## glassy Al₃O₃N, reaction Al-N + H2 → Al-H + H-N of one molecule with one Al-N bond, at a 1.89 Å scissile bond chosen as representative, where the attacked aluminum has 1 O and 3 N ligands and the leaving nitrogen binds 4 Al, its other bonds at 82°, 88° and 114° to this one
r²SCAN+rVV10 results
remark: a learned potential made the glass
zero-point vibrational energy correction for the pre-reactive complex with respect to the separated molecule and glass: 0.24 eV

## amorphous Nb2O5, reaction Nb-O + H2 → Nb-H + H-O of one molecule with one Nb-O bond, at one 1.86 Å bond picked as typical, with the attacked Nb bonded to 6 O, and the leaving O to 2 Nb at an angle of 145° to the bond
r²SCAN+rVV10 results
remark: a learned potential made the glass
zero-point vibrational energy correction for the pre-reactive complex with respect to the separated molecule and glass: 0.12 eV

## glassy TiO₂, reaction Ti-O + CH3OH → Ti-OCH3 + H-O of one molecule with one Ti-O bond, for one 1.93 Å Ti–O bond selected for low product energy, attacked Ti coordinated by 5 O, leaving O by 2 Ti, Ti–O–Ti angle 155°
r²SCAN+rVV10 results
remark: a learned potential made the glass; other bonds change too; includes a lasting rearrangement of the glass
zero-point vibrational energy correction for the pre-reactive complex with respect to the separated molecule and glass: 0.12 eV